crystal & symmetry & case & theory & remark & BTE-calculated LTC along the b axis at 300 K using the HSE06 hybrid functional with one element assigned a different mass [W/m-K] & κ$_{ph}$ parallel to c at 300 K from the Peierls–Boltzmann equation at the HSE06 level, with one element assigned a different mass [W/m-K] \\
\hline
MgNi$_4$O$_8$ & R$\bar{3}$m & temperature: 300, mass of: Mg, mass: 200.0 & Boltzmann equation in the hybrid HSE06, with Mg's mass set to 200 & without scattering by spins, k-mesh untested & 24.43 & 6.98 \\